Simulation summary

Calculations on triclinic La₁₇MnSn₆O₃₆ (P1) with r²SCAN, from the elastic constants yield a vL (polycrystal) of 4.92 km/s, a vt (polycrystal) of 2.38 km/s and a Debye temperature θD calculated from elastic constants of 307 K.

With r²SCAN, from the elastic constants, we obtain for orthorhombic Ti₃GeO₈ (C222) a vL (polycrystal) of 8.28 km/s, a vt (polycrystal) of 4.01 km/s and a Debye temperature θD calculated from elastic constants of 594 K.